Simulation summary

Compound & Symmetry & Functional & Result \\
\hline
Ca$_{2}$ZnAl$_{2}$ & C2/m & r2SCAN & C$_{11}$ 78.0 GPa; C$_{12}$ 29.4 GPa; C$_{13}$ 28.2 GPa; C$_{22}$ 80.2 GPa; C$_{23}$ 30.3 GPa; C$_{33}$ 81.1 GPa \\
Ba$_{2}$SrAs & R3m & r2SCAN+rVV10 & C$_{11}$ 26.7 GPa; C$_{12}$ 9.9 GPa; C$_{13}$ 5.4 GPa; C$_{33}$ 23.7 GPa; C$_{44}$ 2.8 GPa; C$_{14}$ -0.7 GPa \\